Simulation summary

| compound | system | method | remark | result |
|---|---|---|---|---|
| amorphous indium gallium zinc oxide with an atomic ratio of In:Ga:Zn = 5:1:3 | Zn atom (neighbours O at 1.90, 1.93 and 2.00 Å; nearest metal Zn at 2.94 Å; 2.0 Å from the defect) at an O vacancy (charge +1; the missing O was bonded to 1 Ga and 2 Zn; nearest metals Ga at 1.8 Å, Zn at 2.0 Å, Zn at 2.2 Å, In at 2.9 Å and Ga at 3.4 Å) | r2SCAN meta-GGA | not checked against measurements; a learned potential made the glass; the isotropic part lacks core polarization; this form is never the stable one in HSE06 | ⁶⁷Zn Fermi contact coupling constant 106 MHz; principal value of A(⁶⁷Zn) with the smallest magnitude 99.0 MHz; intermediate-magnitude principal value of the ⁶⁷Zn hyperfine tensor 101 MHz; principal ⁶⁷Zn hyperfine coupling constant of largest magnitude 119 MHz |
| V- and N-doped o-HfO2 (Pca2₁), V on 12.5% of cation sites and N on 6.25% of anion sites | zero stress, one Hf28V4O60N4 special quasirandom structure (SQS) | r²SCAN+rVV10 | not checked against measurements | unit-cell parameter a 5.290 Å; b-axis lattice parameter 4.989 Å; c-axis length 5.038 Å |